Calculated properties

[r2SCAN] amorphous Ga-Zn-O with Ga:Zn = 1:2, O atom (bonded to 1 Ga and 2 Zn at 1.81 to 1.99 Å), defect-free, quenched sample 2 (remark: such values missed their lab check; a learned potential made the glass; the sign means little, as η is near 1): ¹⁷O NMR quadrupolar coupling parameter C_Q = -2.97 MHz, asymmetry parameter η of the electric field gradient tensor = 0.96
[optB88-vdW//r2SCAN+rVV10] clean Ru(0001), tricarbonyl(trimethylenemethane)ruthenium adsorbed on a full inhibitor layer of thiophene (bound by thiophene → C4H4S*; 2.5 per nm²), less one molecule per cell,, 1.57 nm² cell (remark: not checked against measurements; it binds more strongly between the inhibitors): adsorption energy for molecular (undissociated) adsorption, negative if favorable = -0.85 eV
[RPBE-D3//r2SCAN+rVV10] PH3 adsorbed on amorphous InGaZnO4 with 6.9 OH per nm², coverage 0.86 per nm², intact (remark: not checked against measurements; one small patch, and a learned potential made the glass; the surface is metastable, as it has a lower form): E_ads (negative for stable adsorption) = -0.38 eV
[r2SCAN] wurtzite AlN containing 8.33 at.% lanthanum relative to total cations, (0001) film at +2% biaxial strain, one quasi-random Al44La4N48 cell (remark: not checked against measurements): open-circuit longitudinal sound velocity along the c axis = 9.46 km/s
[r2SCAN+rVV10] NH2/OH/NH-terminated amorphous Si2N2O (1.7, 3.4 and 3.4 groups/nm², respectively), reaction O-H* + Ru(tmm)(CO)3 → O-Ru(CO)3(tmm·H)* (Ru(tmm)(CO)3 = tricarbonyl(trimethylenemethane)ruthenium) at a full inhibitor layer of (dimethylamino)trimethylsilane (bound by SiMe3(NMe2) + H* → SiC3H9* + C2H7N; 2.5 per nm²), less one molecule per cell,, 1.18 nm² cell (remark: one patch of a glass that a learned potential made; the slab has a lower form): Bader partial charge on the reacting O atom in the transition-state structure = -1.39 e, Bader partial charge on the reacting H atom in the transition-state structure = 0.32 e, Bader partial charge on the reacting Ru atom in the transition-state structure = 0.96 e, Bader partial charge on the reacting C atom in the transition-state structure = -0.23 e
[ωB97M-V/SMD//B3LYP-D4] cleavage of the Si–N bond of Si(NH2)2-NH in cyclic Si(NH2)2NH(SiH2NH), a cluster model for silicon nitride, by aqueous OH⁻, 3 further explicit waters, etchant at 1 mol/L, associative path (remark: this method missed its lab check; ωB97M-V's Si-N barriers are far below those from measured etch rates): maximum Gibbs energy rise from the reactants or any minimum to a later transition state at 25 °C = 55.1 kJ/mol, base-10 logarithm of the per-bond Eyring rate in s⁻¹ at 25 °C and an etchant concentration of 1 mol L⁻¹ = 3.1, log10 of the dilute-limit bimolecular TST rate constant per bond in M⁻¹ s⁻¹ at 25 °C = 3.1
[ωB97M-V/SMD//B3LYP-D4 with no outer waters] solution-phase exchange [MoO3(OH)]⁻ + C2H4O2 ⇄ [MoO3(C2H3O2)]⁻ + H2O (solvent: water), ligand, in any protonation state: acetate (remark: not checked against measurements, and ωB97M-V/SMD's mean absolute error on binding constants is 8.1 log units): logarithm of the equilibrium constant (log_10 K) at 25 °C = -1.7, ΔrG° at 25 °C = 9.9 kJ/mol
[r2SCAN-D4//PBE0-D3(BJ)] gaseous [CoI2]2 (remark: a ground state's spin is unsure): energy of the septet relative to the singlet = 6.2 kJ/mol
[HISS] single H2O inserted into amorphous In-Ga-Zn oxide (10:1:1 cation ratio) as an intact molecule or an OH pair, at a site beside a void where it rests at charge 0 as two hydroxyls, with O bonded to In at 2.12 Å, In at 2.14 Å, and O bonded to In at 2.12 Å, In at 2.18 Å, Fermi level at the conduction band minimum, against water vapour (remark: a learned potential made the glass; not checked against measurements, and a related check on crystals missed; without dispersion; one site in one model): formation energy in charge state 0 = -1.29 eV
[rev-vdW-DF2//r2SCAN+rVV10] H-covered Si(001)-2×1 with rebonded SB steps, reaction SiCl4(g) + H* → SiCl3* + HCl(g) (exchange with a surface group; the two bonds swap partners) at a surface Si atom that is rebonded to a step, 4.73 nm² cell (remark: not checked against measurements): E_ads of the unreacted molecule (negative = bound) = -0.36 eV, reaction energy after desorption of the gaseous product, relative to the separated reactants = 0.27 eV, reaction energy to the adsorbed product state, referenced to the separated reactants, before desorption = 0.03 eV, desorption energy of the gaseous product = 0.24 eV
[scalar-relativistic PBE0] neutral Bi atom interacting with a second neutral Bi atom in vacuum, lowest electronic state found, head-on collision, by centre-of-mass energy (remark: not checked against measurements; lacks spin-orbit coupling, which matters here): distance of closest approach at 1 eV = 2.143 Å, distance of closest approach at 3 eV = 2.056 Å, distance of closest approach at 10 eV = 1.877 Å, distance of closest approach at 30 eV = 1.644 Å, distance of closest approach at 100 eV = 1.356 Å
[r2SCAN+rVV10] rutile cell of 8 TiO2 formula units in which 1 Sc and 1 V occupy Ti sites, lowest arrangement found, stress-free, space group P1, the ideal rutile cell's axes a ≤ b (remark: not checked against measurements; the cell is polar, so this may be a frozen ferroelectric's response; undoped rutile TiO2 comes out much too soft; includes local shifts around the defects): ionic polarization P_ion (nominal charges) = 15.5 μC/cm²
[PBEsol on rescaled r2SCAN geometries] intermetallic Ni2Al3 [#164], one C atom captured by the Al monovacancy, the lowest of the inequivalent Al sites (remark: not checked against measurements): common logarithm of the vacancy content per matrix atom that puts half of the C in C–vacancy complexes at 100 °C = -24.4, common logarithm of the vacancy content per matrix atom that puts half of the C in C–vacancy complexes at 400 °C = -14.0, common logarithm of the vacancy content per matrix atom that puts half of the C in C–vacancy complexes at 800 °C = -9.2
[DD-RSH-CAM] alpha-Al2O3, Ta in an interstitial position (Ta_{i}): minimum Ta–O interatomic distance in charge state +3 = 1.89 Å, minimum Ta–O interatomic distance in charge state +1 = 2.14 Å, minimum Ta–O interatomic distance in charge state -2 = 2.17 Å, minimum Ta–O interatomic distance in charge state -3 = 2.19 Å
[rev-vdW-DF2] NO adsorbed on Si-terminated CoSi2(111) precovered with 16.1 Si per nm², 1.12 nm² cell (remark: this method missed its lab check on clean surfaces): adsorption energy (negative values indicate binding) = -1.15 eV, ΔE_ads relative to the clean surface (positive = weaker adsorption) = 0.58 eV
[B3LYP-D4/C-PCM with 12 explicit outer waters] aqueous [Pb(C5H7O2)(H2O)3]⁺, roughly square pyramidal, singlet, ligand bound by 2 carbonyl O; ligand, in any protonation state: acetylacetonate: mean bond length from Pb to the ligand's carbonyl O = 2.401 Å, mean Pb–O(aqua) distance = 2.703 Å, number of hydrogen bonds donated to outer-sphere water molecules = 6, number of H-bonds accepted from outer-shell waters = 5